We ran DFT-PBEsol on AgGeSb (space group F$\bar{4}$3m) and found that its density is 7.325 g/cm³, its mean nearest-neighbor separation is 2.813 angstrom, its a-axis lattice constant is 6.496 angstrom and its average distance from the Ge site to its 4 nearest neighbors is 2.813 angstrom.
When Ca4PI5 (space group C2/m) is calculated with DFT-PBEsol, the density is 3.986 g/cm³, the mean nearest-neighbor separation is 2.984 angstrom, the a-axis lattice constant is 19.02 angstrom, the cell length b is 4.307 angstrom, the lattice constant c is 8.634 angstrom and the β (conventional cell) is 103.4 °.